## 4H-SiC (P63mc), Re on Si's site, 4H polytype, charge -1, on the Si site with 4 C at 1.89 to 1.90 Å
DFT (r2SCAN) results
Bader charge of one C atom 2.0 Å from the defect center (lower value of the 2 types at that distance): -2.47 e
C Bader charge averaged over 3 atoms of the type with the higher signed value among 2 types 2.0 Å from the defect center: -2.36 e
Bader atomic charge at a single Si site (distance to defect centre: 3.0 Å): 2.73 e
average partial charge from Bader analysis of 8 silicon atoms 3.1 Å away from the defect center: 2.72 e
average partial charge from Bader analysis of 2 silicon atoms 3.2 Å away from the defect center: 2.73 e

## gaseous MoO2(NHSiH2NHSiH2OC(CH3)(CHC(O)(CH3)))(acac), acac: acetylacetonate
ωB97X-D3(BJ) results
total dipole moment: 7.19 D